HSE06 predicts that $\mathrm{Ag_{Si}}$ in α-quartz SiO$_2$ (space group P3$_2$21, trigonal) (charge -2, spin 1/2, about C2 symmetry, nucleus: O with 1 Si at 1.56 Å and 1 Ag at 1.99 Å, 1.99 Å from the atom with the most spin, mean of 2 alike) has an a$_{iso}$(¹⁷O) of -38.5 MHz, an anisotropic part b of the ¹⁷O hyperfine interaction (A∥ = a$_{iso}$ + 2b) of -18.0 MHz, a net spin within the atom's Voronoi cell of 0.107 electrons, an integrated s spin density inside the atomic PAW sphere of 0.005 electrons and a N$_p$↑ − N$_p$↓ in the atom's PAW sphere of 0.087 electrons.
PBEsol on HSE06 geometries gives $\mathrm{Ru_{i}}$ in monoclinic HfO$_2$ (space group P2$_1$/c, monoclinic) (charge +1, spin 1/2, about Ci symmetry, nucleus: O with 1 Ru at 2.06 Å and 3 Hf at 2.10 to 2.20 Å, 2.06 Å from the atom with the most spin, mean of 2 alike) an a$_{iso}$(¹⁷O) of -1.84 MHz, an anisotropic part b of the ¹⁷O hyperfine interaction (A∥ = a$_{iso}$ + 2b) of -3.01 MHz, a ¹⁷O C$_Q$ of -3.38 MHz and a net spin within the atom's Voronoi cell of 0.017 electrons.